DFT results

Ni5Ba2Ge3 (space group No. 72) | r2SCAN | resistivity times mean free path along worst axis: 165 ×10⁻¹⁶ Ω m²